First-principles data

Within PBE+D3(BJ), WMoSe2Te2 [Pmn21] is found to have a polycrystalline shear modulus in the Voigt-Reuss-Hill approximation of 30.12 GPa, a Hill-averaged Young's modulus of 74.83 GPa and a Poisson's ratio (Voigt–Reuss–Hill average) of 0.242.
Ti2GeO6 [C2] was studied in rigid-ion Morse (force field) (remark: doubtful), where its polycrystalline shear modulus in the Voigt-Reuss-Hill approximation equals 18.64 GPa, its Hill-averaged Young's modulus equals 52.48 GPa, its highest phonon frequency at q = 0 for the cell used in the calculation equals 1006 1/cm, its ΔE_mix vs. P3121 GeO₂ and P3121 TiO₂ equals 1.002 meV per atom, its Poisson's ratio (Voigt–Reuss–Hill average) equals 0.407 and its aggregate compressional wave velocity VP equals 6.724 km/s.
Within MACE-MPA-0 (machine-learned potential), Hf3ZrC2Si2 [Pm] is found to have a polycrystalline shear modulus in the Voigt-Reuss-Hill approximation of 75.13 GPa, a Hill-averaged Young's modulus of 194.4 GPa, a highest phonon frequency at q = 0 for the cell used in the calculation of 363.8 1/cm, a Poisson's ratio (Voigt–Reuss–Hill average) of 0.294, an aggregate compressional wave velocity VP of 5.015 km/s and a transverse elastic wave velocity in the polycrystal of 2.709 km/s.
Within SevenNet-l3i5 (machine-learned potential), ordered Si₀.₇₅Ge₂.₂₅N₄ [P1] is found to have a polycrystalline shear modulus in the Voigt-Reuss-Hill approximation of 91.52 GPa, a Hill-averaged Young's modulus of 232.9 GPa and a Poisson's ratio (Voigt–Reuss–Hill average) of 0.273.
Within SevenNet-0 (machine-learned potential), Hf₆C₅ [C2/m] is found to have a polycrystalline shear modulus in the Voigt-Reuss-Hill approximation of 111.6 GPa and a Hill-averaged Young's modulus of 284.0 GPa.
Hf5ZrAlGaN2 [Cm] was studied in PET-MAD-S 1.6 (machine-learned potential), where its polycrystalline shear modulus in the Voigt-Reuss-Hill approximation equals 88.86 GPa, its Hill-averaged Young's modulus equals 217.0 GPa, its highest phonon frequency at q = 0 for the cell used in the calculation equals 515.1 1/cm and its ΔE_mix vs. Cm Hf₅ZrAl₂N₂ and Cm Hf₅ZrGa₂N₂ equals 0.054 meV per atom.
In the lab, AlAs (F-43m) shows a shear modulus of 42.4 GPa and a Young's modulus of 116 GPa. Within r2SCAN+D3(BJ)-ATM, wurtzite aluminum arsenide is found to have a polycrystalline shear modulus in the Voigt-Reuss-Hill approximation of 43.85 GPa, a Hill-averaged Young's modulus of 110.8 GPa, an elastic tensor component C11 of 142.5 GPa, an elastic tensor component C12 of 53.02 GPa, an elastic tensor component C13 of 36.41 GPa and an elastic tensor component C33 of 164.1 GPa.
Within MACE-MPA-0 (machine-learned potential), HfMoN₂ [P6̄m2] is found to have a polycrystalline shear modulus in the Voigt-Reuss-Hill approximation of 125.4 GPa, a Hill-averaged Young's modulus of 327.3 GPa, an elastic tensor component C11 of 432.1 GPa, an elastic tensor component C12 of 180.4 GPa, an elastic tensor component C13 of 178.2 GPa and an elastic tensor component C33 of 611.1 GPa.
Within PET-OMat-S (machine-learned potential), Cd6S5Te [P3m1] is found to have a polycrystalline shear modulus in the Voigt-Reuss-Hill approximation of 16.40 GPa, a Hill-averaged Young's modulus of 44.24 GPa, an elastic tensor component C11 of 70.94 GPa, an elastic tensor component C12 of 39.80 GPa, an elastic tensor component C13 of 33.80 GPa and an elastic tensor component C33 of 82.87 GPa.
ordered Al₀.₅Ga₀.₅As₀.₅Sb₀.₅ [Pm] was studied in DFT (r2SCAN), where its polycrystalline shear modulus in the Voigt-Reuss-Hill approximation equals 38.34 GPa, its Hill-averaged Young's modulus equals 95.40 GPa, its highest phonon frequency at q = 0 for the cell used in the calculation equals 362.6 1/cm, its Poisson's ratio (Voigt–Reuss–Hill average) equals 0.244, its empirical Vickers hardness estimate equals 5.789 GPa and its aggregate compressional wave velocity VP equals 4.917 km/s.
Sn2Si2CGe3 [Pm] was studied in PET-OMat-S (machine-learned potential), where its polycrystalline shear modulus in the Voigt-Reuss-Hill approximation equals 42.11 GPa, its Hill-averaged Young's modulus equals 105.2 GPa, its Poisson's ratio (Voigt–Reuss–Hill average) equals 0.248 and its empirical Vickers hardness estimate equals 6.358 GPa.
Within DFT (PBEsol), BaSrBi [I4/mmm] (remark: doubtful) is found to have a polycrystalline shear modulus in the Voigt-Reuss-Hill approximation of 13.68 GPa, a Hill-averaged Young's modulus of 34.15 GPa, an elastic tensor component C11 of 35.42 GPa, an elastic tensor component C12 of 5.66 GPa, an elastic tensor component C13 of 17.92 GPa and an elastic tensor component C33 of 69.04 GPa.
Within MACE-MPA-0 (machine-learned potential), SnC₃Si₁₂ [P3m1] is found to have a polycrystalline shear modulus in the Voigt-Reuss-Hill approximation of 34.58 GPa, a Hill-averaged Young's modulus of 91.32 GPa, an elastic tensor component C11 of 122.3 GPa, an elastic tensor component C12 of 58.40 GPa, an elastic tensor component C13 of 56.30 GPa and an elastic tensor component C33 of 189.2 GPa.
Within PET-MAD-S 1.6 (machine-learned potential), Ta8N5 [P4/mmm] is found to have a polycrystalline shear modulus in the Voigt-Reuss-Hill approximation of 110.0 GPa, a Hill-averaged Young's modulus of 288.6 GPa, an elastic tensor component C11 of 512.0 GPa, an elastic tensor component C12 of 119.9 GPa, an elastic tensor component C13 of 149.1 GPa and an elastic tensor component C33 of 435.1 GPa.
ordered Sn₀.₅Ge₀.₅O₂ [Cmmm] was studied in DFT-LDA, where its polycrystalline shear modulus in the Voigt-Reuss-Hill approximation equals 114.0 GPa and its Hill-averaged Young's modulus equals 291.1 GPa.
Within PET-MAD-S 1.6+D3(BJ) (machine-learned potential), ordered Sc₀.₅In₀.₅N [C2/m] is found to have a polycrystalline shear modulus in the Voigt-Reuss-Hill approximation of 125.2 GPa and a Hill-averaged Young's modulus of 310.5 GPa.